Calculated properties

SrPtP (P-6m2) / RPA@r2SCAN / formation energy: -1.1 eV/atom
Fe<sub>7</sub>NiN<sub>2</sub> (I4/mmm) / MS0 (remark: doubtful: it includes the strain energy of another functional's geometry) / formation energy: 0.0 eV/atom
Sc<sub>2</sub>NiPd (P4/mmm) / MACE-MPA-0 (machine-learned potential) / formation energy: -0.7 eV/atom
Ag<sub>4</sub>Pt<sub>2</sub>GaSi (P-6m2) / PBEsol / formation energy: -0.2 eV/atom
HfVGe (P4/nmm) / PET-OMat-S (machine-learned potential) / formation energy: -0.6 eV/atom
Sn4Ge2Si3C3 (Cm) / PET-OMat-S (machine-learned potential) / formation energy: 0.6 eV/atom
RuPt<sub>2</sub>CuAl<sub>2</sub> (P-4m2) / r2SCAN / formation energy: -0.3 eV/atom
AuGa<sub>5</sub> (P-62m) / r2SCAN+SOC / formation energy: 0.1 eV/atom
ZnLi<sub>3</sub> (I4/mmm) / r2SCAN / formation energy: -0.1 eV/atom
LiBrF<sub>2</sub> (P6<sub>3</sub>/mmc) / PBEsol / formation energy: -1.7 eV/atom
CaAu<sub>2</sub>GaGe (I4mm) / PBEsol / formation energy: -0.5 eV/atom
Hf<sub>2</sub>TiS<sub>3</sub>Se<sub>3</sub> (R3) / TPSS (remark: doubtful: it includes the strain energy of another functional's geometry) / formation energy: -1.4 eV/atom
Sc2GeTe (R-3m) / HSE06 (remark: doubtful: it includes the strain energy of another functional's geometry) / formation energy: -1.2 eV/atom
Ga4AsSb3 (R3m) / TPSS (remark: doubtful: it includes the strain energy of another functional's geometry) / formation energy: -0.2 eV/atom
TlCdFI<sub>2</sub> (P2<sub>1</sub>/m) / r2SCAN+rVV10 (remark: doubtful: it relaxed to a cell whose proportions differ from the given one's by over 8%) / formation energy: -1.4 eV/atom
Mg<sub>3</sub>Zn<sub>4</sub>S<sub>7</sub> (R3m) / LDA (remark: doubtful: it includes the strain energy of another functional's geometry) / formation energy: -1.1 eV/atom
Ba<sub>2</sub>CaTa<sub>2</sub>O<sub>8</sub> (R-3m) / PBEsol / formation energy: -3.0 eV/atom
ordered Si<sub>0.5</sub>Ge<sub>0.375</sub>Sn<sub>0.125</sub> (Pm) / PET-OMat-S (machine-learned potential) / formation energy: 0.1 eV/atom
RuPt<sub>2</sub> (I4/mmm) / GAM / formation energy: 0.2 eV/atom
TiSiC<sub>2</sub> (P6<sub>3</sub>mc) / PET-OMat-S (machine-learned potential) / formation energy: -0.1 eV/atom
CaAgCdSi2 (I-4m2) / MACE-MPA-0 (machine-learned potential) / formation energy: -0.2 eV/atom
ZnCd<sub>2</sub>Se<sub>3</sub> (Cc) / r2SCAN+D4 (remark: doubtful: it includes the strain energy of another functional's geometry) / formation energy: -0.8 eV/atom
ordered CuGaSeTe<sub>0.5</sub>S<sub>0.5</sub> (C2) / HSE06 / formation energy: -0.6 eV/atom
K<sub>2</sub>ThSnS<sub>4</sub> (P2/m) / HSE06 / formation energy: -1.5 eV/atom
Ca<sub>2</sub>ZrPbO<sub>6</sub> (R3) / MS-PBEl / formation energy: -2.5 eV/atom
ordered ZnSn<sub>0.5</sub>Si<sub>0.5</sub>As<sub>2</sub> (I-42m) / TPSS (remark: doubtful: it includes the strain energy of another functional's geometry) / formation energy: -0.1 eV/atom
Zr<sub>2</sub>TiCo<sub>6</sub>Sn<sub>3</sub> (Immm) / vdW-DF-cx (remark: doubtful: it includes the strain energy of another functional's geometry) / formation energy: -0.4 eV/atom
ordered In<sub>0.5</sub>Ga<sub>0.5</sub>P<sub>0.25</sub>As<sub>0.75</sub> (R3m) / LDA / formation energy: -0.2 eV/atom
CdIn<sub>4</sub>Sb<sub>4</sub>Se (R3m) / HSE06 / formation energy: -0.3 eV/atom
NbRu2Mo5 (I4/mmm) / HSE06 (remark: doubtful: it includes the strain energy of another functional's geometry) / formation energy: 0.1 eV/atom
Ru<sub>2</sub>CuAl<sub>3</sub> (Cmmm) / HSE06 / formation energy: -0.8 eV/atom
Ca<sub>3</sub>FeNb<sub>2</sub>O<sub>9</sub> (P-3m1) / MS0 (remark: doubtful: it includes the strain energy of another functional's geometry) / formation energy: -2.8 eV/atom